Simulation summary

At the r²SCAN+rVV10 level, LiPb(01-12) grown on RbLaS₂(10-14) shows a shortest distance across of 2.30 Å and an interface dipole of 1.11 eV. At the r²SCAN+rVV10 with HSE06 band edges level, thorium monophosphide (100)/ScAuSn(100) (remark: this method failed a lab check: a barrier's change between two metals on one substrate) shows an electron barrier of 0.31 eV and a hole barrier of -0.15 eV.